First-principles data

With HSE06+D3, we obtain for monoclinic seleninyl fluoride (SeOF<sub>2</sub>) in P2<sub>1</sub>/m, monoclinic (at p = 1 GPa) a distance from fluorine to the furthest atom in its first coordination sphere of 1.756 Å and a relative volume change of -8.813 %.
Calculations on monoclinic YLu<sub>2</sub>F<sub>3</sub>Br<sub>6</sub> in C2/m, monoclinic (+0.5% uniaxial strain parallel to [001]) with r2SCAN+D3(BJ) yield a distance from fluorine to the furthest atom in its first coordination sphere of 2.154 Å and an average transverse strain of -0.207 %.
Calculations on Rb4I3BrF4 in Amm2 (+0.5% uniaxial strain along [001]) with DFT (r2SCAN) yield a distance from fluorine to the furthest atom in its first coordination sphere of 2.945 Å and an average transverse strain of -0.139 %.
With hybrid DFT (HSE06), we obtain for Ca2PF in Pmmn a distance from fluorine to the furthest atom in its first coordination sphere of 2.447 Å.
With r2SCAN+D3(BJ), we obtain for orthorhombic gold difluoride (AuF<sub>2</sub>) in Cmce, orthorhombic (+2% uniaxial strain parallel to [001]) a distance from fluorine to the furthest atom in its first coordination sphere of 2.088 Å and an average transverse strain of -0.765 %.
Calculations on InMnGaF6 in P312 (+3% biaxial strain in the (0001) plane, other dimensions held) with hybrid DFT (HSE06) yield a distance from fluorine to the furthest atom in its first coordination sphere of 2.167 Å.
Calculations on C2F6S in P21/m (at 4 GPa) with r2SCAN+D3(BJ) yield a distance from fluorine to the furthest atom in its first coordination sphere of 1.563 Å and a relative volume change of -16.98 %.
With hybrid DFT (HSE06), we obtain for NaLi3B2F10 in C2/m a distance from fluorine to the furthest atom in its first coordination sphere of 1.973 Å.